We ran r2SCAN on ordered Mg0.5Hg0.5O in P3m1, #156 and found that its energy of formation is -1.49 eV per atom.

When CrFeCN in P-6m2, #187 (3:3 superlattice) is calculated with BLYP (remark: doubtful: it includes the strain energy of another functional's geometry), the energy of formation is -0.09 eV per atom.

We ran revPBE on ordered PtGe0.5Si0.5 in Pmn2_1, #31 (remark: doubtful: it includes the strain energy of another functional's geometry) and found that its energy of formation is -0.54 eV per atom.

We ran r2SCAN on WGe2 in I4/mmm (remark: doubtful: it includes the strain energy of another functional's geometry) and found that its energy of formation is 0.13 eV per atom.

When NaAgO in P4/mmm (2 + 2 superlattice) is calculated with PBEsol, the energy of formation is -0.50 eV per atom.

When In3PAsSb in Imm2, #44 is calculated with PBEsol, the energy of formation is -0.13 eV per atom.

We ran PET-MAD-S 1.6 (machine-learned potential) on ordered In0.5Ga0.5Sb in P3m1, #156 (3:3 superlattice) and found that its energy of formation is -0.20 eV per atom.

When AlCdC2Ni6 in P4/mmm, #123 (1:1 superlattice) is calculated with LAK (remark: doubtful: it includes the strain energy of another functional's geometry), the energy of formation is -0.02 eV per atom.

We ran PBE on InGaAl2As3Sb in P1, #1 (1:1 superlattice) (remark: doubtful: it includes the strain energy of another functional's geometry) and found that its energy of formation is -0.31 eV per atom.

We ran PET-MAD-S 1.6 (machine-learned potential) on Y2AlGaN4 in P3m1, #156 (2:2 superlattice) and found that its energy of formation is -1.23 eV per atom.

When Ba2SnPbAs2I2 in Pmm2, #25 (1:1 superlattice) is calculated with PW91 (remark: doubtful: it includes the strain energy of another functional's geometry), the energy of formation is -0.72 eV per atom.

When Mg2ZnCdTe4 in P-4m2, #115 (1:1 superlattice) is calculated with PBEsol, the energy of formation is -0.59 eV per atom.

When Ga3P2As in Cm, #8 is calculated with MACE-MPA-0 (machine-learned potential), the energy of formation is -0.40 eV per atom.

When CoPdNi2Ge2Si2 in Pmm2, #25 (1:1 superlattice) is calculated with rSCAN (remark: doubtful: it includes the strain energy of another functional's geometry), the energy of formation is -0.24 eV per atom.

We ran r2SCAN on Hf2TiSnC2O2 in Pm, #6 (1:1 superlattice) and found that its energy of formation is -1.46 eV per atom.

We ran rev-vdW-DF2 on an isolated sheet of TaS2 (tantalum disulfide) and found that its energy of formation is -1.19 eV per atom.

When Sn2Si2CGe3 in Pmm2, #25 is calculated with r2SCAN, the energy of formation is 0.26 eV per atom.

When HfZrSn2S6Se2 in P3m1, #156 (2:2 superlattice) is calculated with SevenNet-l3i5+D3(BJ) (machine-learned potential), the energy of formation is -1.01 eV per atom.

When Pt2CuAl in P4/mmm, #123 is calculated with LDA, the energy of formation is -0.72 eV per atom.

When ordered Mg0.5Zn0.5O in P4/mmm, #123 is calculated with SevenNet-l3i5 (machine-learned potential), the energy of formation is -2.00 eV per atom.

We ran PBEsol on Ag2InGaSe4 in I-4 (1 + 1 superlattice) and found that its energy of formation is -0.39 eV per atom.

We ran PET-OMAD-S (machine-learned potential) on YPtZn in I4mm, #107 and found that its energy of formation is -0.76 eV per atom.

We ran r2SCAN on VGeO4 in Cmmm (1 + 1 superlattice) (remark: doubtful: it includes the strain energy of another functional's geometry) and found that its energy of formation is -2.22 eV per atom.

We ran PBE+D3(BJ) on TlAlSeTe in R3m, #160 and found that its energy of formation is -0.24 eV per atom.

We ran PBE on Hf2CN in P-6m2 (remark: doubtful: it includes the strain energy of another functional's geometry) and found that its energy of formation is -1.33 eV per atom.

We ran MACE-MPA-0+D3(BJ) (machine-learned potential) on anti-Ruddlesden–Popper Ca4As2O in I4/mmm, #139 and found that its energy of formation is -1.84 eV per atom.

We ran r2SCAN on CuCo2Ge2 in Pmma and found that its energy of formation is -0.07 eV per atom.

We ran LDA on Pb2Sn2SeSTe2 in Pm (1 + 1 superlattice) (remark: doubtful: it includes the strain energy of another functional's geometry) and found that its energy of formation is -0.36 eV per atom.

When BiScO3 in R3c is calculated with LDA, the energy of formation is -2.58 eV per atom.

When In2AlGaO6 in P-3m1 (2 + 2 superlattice) is calculated with AM05 (remark: doubtful: it includes the strain energy of another functional's geometry), the energy of formation is -1.98 eV per atom.

When rock-salt hafnium nitride in Fm-3m, #225 is calculated with LDA, the energy of formation is -2.19 eV per atom. Experiment gives HfN (Fm-3m) a formation enthalpy of -374 kJ/mol (298 K).

We ran PET-OMAD-S (machine-learned potential) on PdPtTe2 in P2_1/m, #11 and found that its energy of formation is -0.28 eV per atom.